DFT (r2SCAN) predicts that La3NS3 (space group Pnma) has a net moment of 0.00 μB/atom.